Simulation summary

We ran ωB97X-D3(BJ) on the product complex of the gas-phase ligand exchange RhF6 + SiH3N(CH3)2 → Rh(N(CH3)2)F5 + SiH3F (quartet) and found that its Rh-F bond length (bond that breaks during the reaction) is 3.72 Å, its MBO(Rh–F) for the bond broken during the reaction is 0.00, its Si-N bond length (bond that breaks during the reaction) is 4.09 Å, its MBO(Si–N) for the bond broken during the reaction is 0.00, its rhodium–nitrogen distance for the bond that the reaction forms is 2.02 Å and its Rh-N Mayer bond order (bond formed by the reaction) is 0.60.